Simulation summary

Calculations on niobium molybdenum carbide (Nb2Mo4C5) (C2/m, no. 12) with r²SCAN yield an average volume per atom of 11.7 A^3/atom.

With r²SCAN, we obtain for In8Ge7O24(CO4) (Cm) an average volume per atom of 12.5 A^3/atom.